formula, space group, system, method, remark, result
lone Pd adatom on stepped Rh(111) at the B step (triangular microfacet), -, -, transition-state theory on RPBE with PBEsol's prefactor, "the same calculation in r2SCAN+rVV10 missed its lab check on barriers; only a scale, as the barrier is under 3 kT", rate per path of hopping on the terrace (250 °C) 1.1e+11 s⁻¹; rate per path of hopping on the terrace (400 °C) 2e+11 s⁻¹
cubic gallium monophosphide, "F4̄3m, #216", "PKA on the P sublattice, E_PKA = 17.2 eV, one run, T = 0 K, 144 atoms, CN = 4 (Ga), initial velocity along [0.17 -1 0.01], 48° off the PKA→bonded neighbor vector, impact parameter b = 1.6 Å to Ga 4.2 Å ahead", r²SCAN molecular dynamics, -, distance of the struck atom from its site (at 38.73 fs) 2.97 Å; distance of the struck atom from its site (at 57.15 fs) 3.53 Å; distance of the struck atom from its site (at 88.67 fs) 4.37 Å; distance of the struck atom from its site (at 130.3 fs) 5.23 Å; distance of the struck atom from its site (at 197.57 fs) 6.22 Å; distance of the struck atom from its site (at 288.86 fs) 6.38 Å
"Sb_Si in C54-TiSi₂(131) (Si/Ti termination, site depth 0.5 Å)", -, indexed with a < b < c, BEEF-vdW on rescaled rev-vdW-DF2 geometries, the same calculation in rev-vdW-DF2 missed its lab check on pure metals, "substitution energy (Sb taken from gaseous SbH3 minus 3/2 H2, Si returned to solid Si) -1.13 eV; segregation energy (from the like site 4.6 Å deep, negative if this site is favored) -1.00 eV"
BN, F-43m, "Si on B's site next to a vacancy of N, charge 0, spin 1, about C3v symmetry, nucleus: B with 4 N at 1.56 to 1.58 Å, 4.66 Å from the atom with the most spin, mean of 3 alike", HSE, in a test radical the isotropic part was over 25% off the all-electron value, principal ¹¹B hyperfine value (smallest in size) 2.40 MHz; principal ¹¹B hyperfine value (middle in size) 2.50 MHz; principal ¹¹B hyperfine value (largest in size) 4.04 MHz; core-polarization part of the isotropic ¹¹B hyperfine coupling -0.26 MHz
[Sn(C₆H₄O₂)(OH)₂(H₂O)₂] = [Sn(C₆H₄O₂)(OH)₃(H₂O)]⁻ + H⁺ in aqueous solution, -, "ligand, in any protonation state: catecholate", ωB97M-V/SMD//B3LYP-D4 with 12 explicit outer waters plus a DLPNO-CCSD(T) correction found without them, the same calculation in ωB97M-V/SMD missed its lab check; the method's mean absolute error on like measurements is 1.9 log units, pKa at 25 °C 4.6
amorphous InZnO_x (In/Zn = 2/1), -, "In atom (bonded to 5 O; 2.67 Å from the defect) at interstitial H (charge -1; as a hydroxyl; nearest metals Zn at 2.5 Å, Zn at 2.6 Å, Zn at 2.6 Å, In at 2.7 Å and In at 2.8 Å)", HSE06 on r²SCAN geometries, "such values missed their lab check, which had only other elements; a learned potential made the glass; it may ionize in a larger cell; metals trap two of the electrons, and in HSE06 such forms are almost never as stable as charge +1", quadrupole coupling C_Q of ¹¹⁵In -129 MHz
amorphous phase of In-Ga-Zn-O with 2:1:3 cation stoichiometry, -, "Zn atom (bonded to 4 O; 3.60 Å from the defect) at an O vacancy (charge +2; the missing O was bonded to 1 Ga and 3 Zn; nearest metals Zn at 2.2 Å, Ga at 2.2 Å, Zn at 2.2 Å, Zn at 2.6 Å and Ga at 3.2 Å)", LAK on r²SCAN geometries, such values missed their lab check; a learned potential made the glass; includes a lasting rearrangement of the glass, quadrupole coupling C_Q of ⁶⁷Zn 17.3 MHz
β-gallia, "C2/m, #12", "gallium-site lead, charge 0, spin 1/2, on the Ga site with 6 O at a mean 2.00 Å, about Cs symmetry, nucleus: Pb with 6 O at 2.19 to 2.35 Å, part of the defect and with the most spin", HSE, this charge is never the stable one, net spin on the atom (in its Voronoi cell) 0.298 electrons; net s spin on the atom (in its PAW sphere) 0.326 electrons; net p spin on the atom (in its PAW sphere) -0.021 electrons; net d spin on the atom (in its PAW sphere) 0.001 electrons
amorphous InGaO_x (In/Ga = 2/1), -, "O atom (bonded to 2 In and 1 Ga; 3.34 Å from the defect) at an O vacancy (charge +2; the missing O was bonded to 2 In and 1 Ga; nearest metals In at 2.2 Å, In at 2.2 Å, Ga at 2.9 Å, In at 3.1 Å and Ga at 3.2 Å)", HSE06 on r²SCAN geometries, such values missed their lab check; a learned potential made the glass, quadrupole coupling C_Q of ¹⁷O 3.43 MHz
amorphous LaAlO3, -, "reaction La-O + HCl → La-Cl + H-O of one molecule with one La-O bond, lowest found in a search over such bonds", r²SCAN+rVV10, this method missed its lab check on reaction energies; a learned potential made the glass; the search is unsure in glasses with a metal, "reaction energy (from the free gas and the empty glass, negative if favourable) -1.58 eV"
amorphous InZnO_x (In/Zn = 1/2), -, "O atom (bonded to 3 In and 1 Zn; 3.22 Å from the defect) at an O vacancy with two H 4.3 Å away (charge 0; as two H on metals; the missing O was bonded to 4 In; the metals nearest to the vacant site are In at 2.2 Å, In at 2.7 Å, In at 2.7 Å, In at 2.9 Å and Zn at 3.0 Å)", r²SCAN, not checked against measurements; a learned potential made the glass; includes a lasting rearrangement of the glass; with the core hole its sign may differ, initial-state O 1s binding-energy shift (relative to its element's mean in the defect-free film) 0.04 eV; initial-state O 1s binding-energy shift (relative to the same atom without the defect) 0.10 eV
bare Ir(111), -, "band of the C-H stretch of CH2 bonded to C and Ir (mixed with the antisymmetric C-H stretch of CH3 bonded to C; the higher in wavenumber of 2 such; one mode per cell) at the reacting site after the step ZnEt* → Zn* + Et* (earlier: ZnEt2 dissociates at its bond to Et), 1.0 nm² cell", r²SCAN+rVV10, noisy force constants; the product may have lower forms, Cartesian force constant between the bond's two atoms (along the bond) 28.9 eV/Å²; share of the named motion in the band 59 %
tetragonal hafnium(IV) silicate, "I4₁/amd, #141", "silicon-silicon pair (Si_Hf–Si_Hf), charge +3, spin 3/2, about C1 symmetry, nucleus: Hf with 8 O at 2.04 to 2.33 Å, 4.05 Å from the atom with the most spin", DD-PBE0 on HSE06 geometries, -, net spin on the atom (in its Voronoi cell) -0.019 electrons
α-cristobalite SiO2(101) with 4.9 single silanols per nm², -, "band of the O-H stretch of OH bonded to Ga and Hf (one mode per cell) at the reacting site after the step Hf-O-H* + GaMe3 → Hf-O-GaMe2* + CH4 (earlier: HfCl4 binds at O-H and loses Cl as HCl, then H2O replaces the grafted group's Cl with OH, releasing HCl (three times)), 1.6 nm² cell", rev-vdW-DF2, the product may have lower forms, mean length of the stretching bonds 0.968 Å
amorphous phase of In-Ga-Zn-O with 4:1:1 cation stoichiometry, -, "O atom (bonded to 1 In, 1 Ga and 1 Zn; to 3 In and 1 Ga without the defect; 2.33 Å from the defect) at an O vacancy with one H 4.1 Å away (charge -1; as H on metal; the missing O was bonded to 3 In and 1 Ga; the metals nearest to the vacant site are In at 1.6 Å, In at 1.7 Å, In at 2.5 Å, In at 3.3 Å and In at 3.4 Å)", r²SCAN, "such values missed their lab check; a learned potential made the glass; it may ionize in a larger cell; metals trap two of the electrons, and in HSE06 such forms are almost never as stable as charge +1", quadrupole coupling C_Q of ¹⁷O 2.89 MHz; field-gradient asymmetry η 0.29
Si(100)(2×1) with H–Si–Si–H dimers after taking up 3.4 × 10¹⁴ HCl/cm², -, "recoil ejection of H from the surface, one trajectory with 3.711 eV imparted along the outward normal to H lying 2.10 Å below the uppermost atom and held to the surface by 1 H-Si bond, 1.18 nm² surface cell at 0 K", r²SCAN molecular dynamics, -, magnetic moment within the H's atomic spheres (at 2.14 fs) 0.00 μB; magnetic moment within the H's atomic spheres (at 4.96 fs) 0.00 μB; magnetic moment within the H's atomic spheres (at 9.23 fs) 0.33 μB; magnetic moment within the H's atomic spheres (at 15.25 fs) 0.36 μB; magnetic moment within the H's atomic spheres (at 22.88 fs) 0.38 μB; magnetic moment within the H's atomic spheres (at 33.13 fs) 0.38 μB
a shorted capacitor of wurtzite Al0.86B0.14N (0001) between N-ended NbN(111) electrodes, -, "8 cation planes thick, ordered alloy with zigzag chains of the rarer cation, rock-salt NbN strained to fit the film, single domain", TASK on r²SCAN+rVV10 geometries, not checked against measurements; an electrode reconstructed; an interface reacted, out-of-plane electric field in the film (negative if it opposes the polarization) -5.4 MV/cm
amorphous phase of In-Ga-Zn-O with 3:2:1 cation stoichiometry, -, "O atom (bonded to 3 In and 1 Ga; 2.49 Å from the defect) at an O vacancy (charge 0; the missing O was bonded to 2 In, 1 Ga and 1 Zn; nearest metals In at 1.7 Å, Ga at 1.8 Å, Zn at 2.2 Å, In at 2.4 Å and In at 3.4 Å)", LAK on r²SCAN geometries, such values missed their lab check; a learned potential made the glass, quadrupole coupling C_Q of ¹⁷O 2.61 MHz
cubic carborundum, "F4̄3m, #216", "Cu interstitial at the (111) intrinsic stacking fault, q = +1, with respect to the lowest-energy bulk site on the polar fault's low-energy side", r²SCAN (VASP), not checked against measurements; uncertain by about 0.01 eV from the potential step across the fault, "site energy (0.9 Å from the fault's middle towards the anion face, beside 3 C) 0.505 eV; site energy (1.6 Å from the fault's middle towards the cation face, beside 3 C) 0.384 eV; site energy (3.5 Å from the fault's middle towards the anion face, beside 4 C) 0.240 eV; site energy (3.5 Å from the fault's middle towards the cation face, beside 4 Si and 6 C) 1.667 eV; site energy (4.1 Å from the fault's middle towards the anion face, beside 4 Si and 6 C) 1.850 eV; site energy (4.1 Å from the fault's middle towards the cation face, beside 4 C) 0.018 eV"
Ru(0001)-(1×1)-H with H in all fcc hollows, -, "N atom (in C12H33HfN4, which has no bond to the surface; bonded to H, 2 C and Hf) of reacted Hf(NEtMe)4 (turned into C12H33HfN4 (with H from the slab, with no bond to the surface)), at a coverage of 0.63/nm²", r²SCAN ΔSCF on r²SCAN+rVV10 geometries, not checked against measurements; other products may be lower, "initial-state part of the N 1s shift (relative to N bonded to 2 C and Hf in gaseous Hf(NEtMe)4, after adding the adsorbate-free surface's work function) 4.01 eV"
hexagonal Ta₂AlC, "P6₃/mmc, #194", carbon-site gold, optB86b-vdW on r²SCAN geometries, not checked against measurements, solution energy (against bulk Au and diamond) 8.01 eV
"hydroxylated α-Al2O3(0001), with 15.3 bridging OH per nm²", -, "band of the O-H stretch of hydrogen-bonded OH bonded to two Al (the lower in wavenumber of 2 such; one mode per cell) at the reacting site before the step O-H* + O-Hf(OH)3* → (O)2Hf(OH)2* + H2O (earlier: HfCl4 binds at O-H and loses Cl as HCl, then H2O replaces the grafted group's Cl with OH, releasing HCl (three times)), 1.4 nm² cell", GGA-PBEsol, -, mean length of the stretching bonds 0.992 Å
hexagonal tungsten monocarbide, "P6̄m2, #187", "chromium diffusing by the vacancy mechanism, substitutional on the W site, paired with a W vacancy, chemical potentials limited by the elemental phases or spontaneous vacancy formation, competing compounds neglected", RPBE on r²SCAN geometries, the same calculation in r2SCAN missed its lab check; diffusion in real samples may be far faster, activation energy of diffusion with equilibrium vacancies (W-rich) 9.67 eV; activation energy of diffusion with equilibrium vacancies (C-rich) 9.27 eV
c-indium sesquioxide, -, "oxygen-silicon pair (Oᵢ–Si_In), charge +1, C1 symmetry, local vibrational mode: the 2nd highest of 5 found about its light atoms, mainly a stretch of O-Si", HSE06 at r²SCAN's lattice, "its lab check passed, but had no case like this", harmonic wavenumber 807 cm-1